First-principles data

the BiSc0.75Al0.25O3/AgSb0.75Nb0.25O3 heterojunction on BiSc0.75Al0.25O3(001) was studied in a dielectric-dependent hybrid with spin–orbit coupling (remark: this method failed a lab check: barrier for electrons), where its electron barrier from the first layer into the second equals -1.58 eV.